Computed values

r²SCAN+SOC gives hole carriers in tetragonal AgBi$_2$CuO$_2$Se$_2$ (P$\bar{4}$m2) (remark: The undoped crystal's own electrons and holes change the coefficient by 10 μV/K or more up to 10¹⁹ per cm³ at 600 K and up to 10²⁰ at 900 K, and the second set's often at heavier doping and lower temperature too. Those values, of which some even have their sign reversed, hang on the gap, and on giving electrons and holes the same relaxation time. r2SCAN usually makes a gap too narrow. HSE06 gives these bands a gap of 0.83 eV) an absolute Seebeck coefficient S(T = 300 K) at doping level N = 1e+18 cm⁻³ of 606 μV/K, an absolute Seebeck coefficient S(T = 300 K) at doping level N = 1e+19 cm⁻³ of 409 μV/K, an absolute Seebeck coefficient S(T = 300 K) at doping level N = 1e+20 cm⁻³ of 224 μV/K and an absolute Seebeck coefficient S(T = 300 K) at doping level N = 1e+21 cm⁻³ of 98 μV/K.
HSE06+SOC gives hole carriers in triclinic tungstia (P$\bar{1}$) an absolute Seebeck coefficient S(T = 300 K) at doping level N = 1e+18 cm⁻³ of 723 μV/K, an absolute Seebeck coefficient S(T = 300 K) at doping level N = 1e+19 cm⁻³ of 525 μV/K, an absolute Seebeck coefficient S(T = 300 K) at doping level N = 1e+20 cm⁻³ of 328 μV/K and an absolute Seebeck coefficient S(T = 300 K) at doping level N = 1e+21 cm⁻³ of 142 μV/K.
HSE06+SOC gives conduction electrons in tetragonal CuGa$_3$As$_2$Te$_2$ (P$\bar{4}$m2) an absolute Seebeck coefficient S(T = 300 K) at doping level N = 1e+18 cm⁻³ of -309 μV/K, an absolute Seebeck coefficient S(T = 300 K) at doping level N = 1e+19 cm⁻³ of -153 μV/K and an absolute Seebeck coefficient S(T = 300 K) at doping level N = 1e+20 cm⁻³ of -53 μV/K.
r²SCAN+SOC predicts that holes in Bi6HfO8(PO4)2 (C2) has an absolute Seebeck coefficient S(T = 300 K) at doping level N = 1e+18 cm⁻³ of 722 μV/K, an absolute Seebeck coefficient S(T = 300 K) at doping level N = 1e+19 cm⁻³ of 524 μV/K, an absolute Seebeck coefficient S(T = 300 K) at doping level N = 1e+20 cm⁻³ of 326 μV/K and an absolute Seebeck coefficient S(T = 300 K) at doping level N = 1e+21 cm⁻³ of 129 μV/K.